{"compound": "pristine Ti(0001)", "system": "ordered monolayer of the thiol C4H10S (R-SH → RS* + ½ H2, R = butyl), Γ = 5.39 molecules nm⁻², 2/cell", "method": "BEEF-vdW on rev-vdW-DF2 geometries", "remark": "not checked against measurements; r2SCAN+rVV10's magnetism here may be an artefact; without spin, though the layer may be magnetic", "monolayer formation energy per molecule from the uncoated substrate and the vapor (negative values favorable) [eV]": -2.63}
{"compound": "pristine Cu(110)", "system": "ordered monolayer of the carboxylic acid C19H38O2 (R-COOH → RCOO* + ½ H2, R = octadecyl), Γ = 3.72 molecules nm⁻², 1/cell", "method": "r2SCAN+rVV10 on rev-vdW-DF2 geometries", "remark": "not checked against measurements; a thicker slab binds a little more weakly", "monolayer formation energy per molecule from the uncoated substrate and the vapor (negative values favorable) [eV]": -2.84}